First-principles data

compound; space group; case; lab value; method; calculated energy gap [eV]
InGaPAs; P3m1; -3% uniaxial strain along [0001], other dimensions held; -; HSE06@PBE; 0.9
rhombohedral EuCO3; R3m, No. 160; -; -; HSE; 2.7
Ge4SSeTe2; Pm; -0.8% biaxial strain in the (001) plane; -; GW (G0W0@PBE); 0.5
orthorhombic TiCaO3; Imma, No. 74; lattice fixed to that of SrTiO3; unstrained TiCaO3 (Pnma): band gap 3.5 eV (powder); LDA; 2.0
tetragonal Pb2ScSbO6; P4/mmm, No. 123; P4/mmm-type order, 67% pairs of dissimilar atoms; -; PBE0; 4.1
tetragonal ordered MgHf0.5Zr0.5O3; P4/mmm, No. 123; -; -; HSE06@PBE; 2.1
rhombohedral CdPb3S4; R-3m, No. 166; -; -; HSEsol; 1.0
Ge2SiC; P-4m2; +2% biaxial strain in the (100) plane, other dimensions held; -; GFN1-xTB (tight binding); 0.0